Calculated properties

Task: estimate the DFT (PBEsol) result for Ag(Pt) in tetragonal TiIrPt2 [P4/mmm] (site fraction 1/16).
Answer: substitution energy 1.49 eV

Q: What does DFT-LDA give for A15 V3Co?
A: The density of states within about 0.4 eV of the Fermi level is 1.088 states/eV per atom.

Task: estimate the MACE-MPA-0 (machine-learned potential) result for orthorhombic RhWO5 [Pmma].
Answer: elastic Debye temperature 525.5 K

Task: estimate the DFT (r2SCAN) result for the (11-20) surface of V2RhC [P63/mmc] (7.1 Å film).
Answer: work function 4.00 eV

Task: estimate the MACE-MPA-0 (machine-learned potential) result for TiNbMo2N4 [P-6m2] (remark: without LO-TO splitting).
Answer: top optical phonon 567 cm⁻¹

Q: What does DFT (PBEsol) give for V(Fr)⁰ (6-fold site) in rhombohedral Fr4ZnP2 [R-3m] (28-atom supercell, referenced to the pure elements)?
A: The defect formation energy is 1.38 eV.

Q: What does DFT (PBEsol) give for rhombohedral MoPd3Se8 [R-3]?
A: The density of states within about 0.4 eV of the Fermi level is 0.580 states/eV per atom.

Task: estimate the DFT (PBEsol) result for monoclinic ordered Sn0.25Si0.75Se2 [C2].
Answer: bulk modulus 20 GPa